HSE run on ScAgGe (P-6m2, no. 187), Ga replacing Ge (GaGe), site fraction 1/12 finished: substitutional energy = -0.04 eV
r²SCAN run on LiAg3Br4 (I-42m), Zn substituting for Li, 1 in 4 finished: substitutional energy = 3.21 eV
r2SCAN+rVV10 run on delta-FeAl3Si2 (Pbcn, no. 60), Zn replacing Al (ZnAl) (10-fold site), site fraction 1/12 (remark: doubtful: it includes the strain energy of another functional's geometry) finished: substitutional energy = 0.37 eV
PBEsol+D3(BJ) run on ordered Ga0.125Al0.875P (P-42m, no. 111), Si replacing Al (SiAl) (site 2 of 4), site fraction 1/14 (remark: doubtful: it includes the strain energy of another functional's geometry) finished: substitutional energy = 1.34 eV
HSE run on Nb6Zn7 (R-3m, no. 166), W replacing Nb (WNb) (15-fold site), site fraction 1/24 finished: substitutional energy = 0.76 eV
PET-MAD-S 1.6 (machine-learned potential) run on NaTlO2 (I41/amd, no. 141), Hg replacing Na (HgNa), site fraction 1/8 finished: substitutional energy = 2.69 eV
HSE run on WC-type NbN (P-6m2), Co substituting for Nb, 1 in 18 finished: substitutional energy = 4.38 eV
PET-OMat-S (machine-learned potential) run on Na2AcSbTe4 (P2/m, no. 10), Br replacing Te (BrTe) (next to 1 Ac, 3 Na and 2 Sb), site fraction 1/16 finished: substitutional energy = -1.13 eV